Calculated properties

Ti3GeO8 (space group P-4m2) by HSE06+D3 => magnetic moment 0.00 μB per atom
calcium zirconium oxide (CaZrO3) (space group R-3) by DFT-r2SCAN => magnetic moment 0.00 μB per atom